Computed values

[the Bethe-Salpeter equation (on r2SCAN's bands)] H2Se4O9 in P-1: S1 exciton binding energy (BSE) = 1.381 eV, splitting between the lowest singlet and the lowest bright exciton = 13 meV, E(first non-dark singlet) − E(S1) = 13 meV, total oscillator strength of the first bright excitonic transition = 1.46 per nm³, oscillator strength f of the lowest-energy bright exciton, maximized over light polarization = 4.4 per nm³, energy of the lowest singlet exciton relative to the lowest triplet = 649.7 meV
[r2SCANh] BaPbTi2O6 in Amm2: total magnetic moment per atom = 0.00 Bohr magnetons per atom
[r2SCAN+rVV10] WTe2(0001) surface in R-3m: γ_surf = 0.20 J/m²
[r2SCAN+rVV10] PbSiAsO6 in P312: mass density = 6.74 g cm⁻³, cohesive energy = 5.00 eV per atom
[r2SCAN] BeTe in F-43m, temperature: 300: lattice contribution to the thermal conductivity at 300 K, maximized over direction (Boltzmann equation, r2SCAN functional) = 77.52 W m⁻¹ K⁻¹, direction-averaged phonon thermal conductivity of the isotopically pure crystal at 300 K from the Boltzmann transport equation with r2SCAN = 153.42 W m⁻¹ K⁻¹, r2SCAN BTE 4ph share of heat-carrying phonon scattering at T = 300 K = 10.1 %, Λ50 at 300 K (phonon BTE, r2SCAN) = 162.3 nm, κL along a at 300 K (BTE, r2SCAN) = 77.52 W m⁻¹ K⁻¹, lattice thermal conductivity along the b axis at 300 K (BTE, r2SCAN) = 77.52 W m⁻¹ K⁻¹
[DD-r2SCANH with spin-orbit coupling] Cs4In4O7 in C2: excess of the smallest direct bandgap over the fundamental bandgap at the DD-r2SCANH level = 0.00 eV
[r2SCAN+rVV10] Rb3CuO2F2(130) surface in Cmcm: γ_surf = 0.40 J/m²
[HSEsol] YAgSnTe3 in Imm2: calculated electronic band gap = 1.01 eV